Zr2TiVN4 [R3m], Cr substituting for V, 1 in 4 / DFT-r2SCAN / spin polarization near the Fermi level: 16.71 % / total magnetic moment per cell: 7.14 Bohr magnetons / largest single-site spin moment (m_max): 2.459 Bohr magnetons
CaCdPb [P-62m], (10-10) surface, 6.7 Å film / DFT (LDA) / WF: 3.0 eV
Hg3SSe2(100) surface [#36], 19.2 Å thick film / rev-vdW-DF2 / ionization potential (IP): 5.5 eV
AuNi3YB [#162], Se incorporated on the B sublattice, 1 in every 6 substituted / optB88-vdW (remark: doubtful: it includes the strain energy of another functional's geometry) / substitution energy E_sub: 2.1 eV
Li14MnCuO9 [P3] / PET-OMat-S (machine-learned potential) / cell volume per atom: 9 Å^3/atom
Ag2NaPS4 [#121], neutral Ag vacancy, 32-atom host supercell, chemical potentials taken from the elemental phases / DFT-HSE06 (remark: doubtful: it includes the strain energy of another functional's geometry) / formation energy: 1.3 eV
Sr2Pt3PdAl4 [P-4m2] / DFT-r2SCAN / cell length a: 4.423 Å / length of lattice vector c: 10.10 Å
ScCu2Al3 [P6/mmm], neutral Cu vacancy, 36-atom cell / DFT-PBEsol / density of states within about 0.4 eV of the Fermi energy: 0.315 states/eV per atom